DFT results

Crystal	Case	Theory	Shortest center-to-ligand Te-N distance [Å]	Longest Te(center)–N(ligand) distance [Å]	θ_N-Te-N [degrees]
gaseous Te(NH2)(NEt2)	name: amido(diethylamido)tellurium	ωB97X-D3(BJ)	1.996	2.005	106